Relaxed structures from a DFT study of the aqueous cleavage of the Si-O bond of Si(CH3)2(OH)-OSiH3 (a cluster model of a low-k organosilicate) by HO2⁻ (keeping its O-O bond); 3 further explicit waters

They can include metastable forms and fragments. Learned potentials proposed many of the starting structures.

The reactants' complex (2 C, 17 H, 7 O and 2 Si atoms, charge -1, singlet), relaxed in B3LYP-D4 in a continuum of water:
28
pbc="F F F"
C -0.462 -1.873 -1.793
Si 0.097 -0.169 -1.269
C 0.362 0.935 -2.75
O -0.921 0.495 -0.204
O 1.613 -0.344 -0.573
Si 2.503 -1.181 0.509
O -2.106 -0.998 1.5
O -1.011 -1.795 2.008
O 0.131 0.076 3.598
O -2.558 2.427 -0.989
O 0.144 1.976 1.673
H 0.253 -2.328 -2.5
H -1.445 -1.823 -2.29
H -0.557 -2.544 -0.925
H 1.094 0.5 -3.45
H 0.733 1.926 -2.438
H -0.584 1.086 -3.296
H -1.646 -0.413 0.789
H 3.9 -1.273 0.012
H 1.974 -2.557 0.699
H 2.519 -0.495 1.825
H -0.564 -1.166 2.639
H 1.06 -0.151 3.757
H 0.162 0.821 2.939
H -1.926 1.696 -0.718
H -2.018 3.034 -1.515
H -0.269 1.439 0.922
H -0.476 2.7 1.841

The products' complex (2 C, 17 H, 7 O and 2 Si atoms, charge -1, singlet), relaxed in B3LYP-D4 in a continuum of water:
28
pbc="F F F"
C -1.045 -2.152 0.948
Si 0.591 -1.69 0.204
C 1.845 -3.052 0.232
O 1.269 -0.363 0.875
O 0.172 1.953 0.572
Si 0.677 3.217 1.442
O 0.129 -1.358 -1.409
O 1.246 -0.858 -2.195
O -2.304 -0.049 -1.995
O -2.402 1.469 0.333
O 0.72 1.727 -1.984
H -1.514 -2.985 0.401
H -1.739 -1.297 0.942
H -0.899 -2.469 1.994
H 2.133 -3.284 1.271
H 1.434 -3.968 -0.221
H 2.756 -2.769 -0.319
H 0.815 0.543 0.786
H 1.304 4.28 0.596
H -0.44 3.875 2.187
H 1.7 2.833 2.463
H 1.079 0.135 -2.154
H -1.458 -0.522 -1.86
H -2.39 0.499 -1.18
H -1.421 1.656 0.463
H -2.644 0.885 1.067
H 0.498 1.855 -1.007
H -0.113 1.891 -2.452

An intermediate (2 C, 17 H, 7 O and 2 Si atoms, charge -1, singlet), relaxed in B3LYP-D4 in a continuum of water:
28
pbc="F F F"
C 2.34 0.571 0.84
Si 0.575 0.163 0.339
C -0.175 -1.495 0.834
O -0.273 1.449 -0.433
O 0.999 -0.461 -1.319
Si 2.259 -1.229 -1.999
O -0.221 0.821 1.916
O -0.123 2.268 2.056
O -1.499 -0.96 -2.53
O -2.847 0.268 2.106
O -2.941 0.756 -0.668
H 2.826 1.208 0.083
H 2.933 -0.358 0.906
H 2.406 1.08 1.812
H 0.52 -2.306 0.565
H -1.105 -1.667 0.269
H -0.409 -1.579 1.906
H 0.004 1.559 -1.354
H 2.777 -2.334 -1.143
H 3.399 -0.31 -2.272
H 1.829 -1.819 -3.296
H -0.299 2.553 1.134
H -0.61 -0.804 -2.138
H -2.106 -0.492 -1.923
H -1.873 0.492 2.074
H -3.258 0.999 2.591
H -2.029 1.126 -0.622
H -3.099 0.499 0.267

A reactant or product on its own (2 C, 8 H, 3 O and 1 Si atoms, singlet), relaxed in B3LYP-D4 in a continuum of water:
14
pbc="F F F"
C -1.184 0.826 -0.98
Si -0.029 -0.047 0.165
C 1.376 0.958 0.828
O -0.97 -0.701 1.361
O 0.801 -1.295 -0.647
O -0.132 -2.187 -1.315
H -1.66 1.674 -0.461
H -0.638 1.219 -1.853
H -1.978 0.153 -1.339
H 0.981 1.811 1.403
H 1.999 1.355 0.01
H 2.016 0.36 1.495
H -0.53 -1.13 2.112
H -0.051 -2.997 -0.779
